PBEsol ΔSCF on r2SCAN geometries gives the Li_Al–Ge_Al center in AlN (charge -1, atom: Li with 4 N at 2.01 to 2.06 Å, part of the defect) (remark: such values missed their lab check, which had only other elements) a Li 1s BE shift referenced to the lithium-on-aluminum defect with charge -2 of 0.54 eV.